Calculated properties

Calculations on orthorhombic ScAsTe [Pnma, no. 62] with r2SCAN+D4 yield a heat of formation of -1.1 eV per atom. Calculations on monoclinic Cu<sub>2</sub>Mn<sub>3</sub>O<sub>8</sub> [C2/m, no. 12] with r2SCAN meta-GGA yield a heat of formation of -1.6 eV per atom. Calculations on orthorhombic MgSb<sub>2</sub>Se<sub>4</sub> [Cmc2<sub>1</sub>, no. 36] with r2SCAN+rVV10 yield a heat of formation of -0.6 eV per atom. Calculations on hexagonal Ca<sub>2</sub>ZnGe<sub>3</sub> [P6<sub>3</sub>/mmc, no. 194] with r2SCAN meta-GGA yield a heat of formation of -0.6 eV per atom. Calculations on orthorhombic Zn<sub>3</sub>Ti<sub>2</sub>O<sub>7</sub> [Cmc2<sub>1</sub>, no. 36] with r2SCAN meta-GGA yield a heat of formation of -2.4 eV per atom. Calculations on trigonal Mg<sub>2</sub>Al<sub>2</sub>TeSe<sub>4</sub> [P-3m1, no. 164] with rev-vdW-DF2 yield a heat of formation of -0.9 eV per atom. With r2SCAN meta-GGA, we obtain for VTcAl [P-3m1] a heat of formation of -0.3 eV per atom. Calculations on orthorhombic Hf<sub>3</sub>SnN [Cmcm, no. 63] with DFT (PBEsol) yield a heat of formation of -1.0 eV per atom.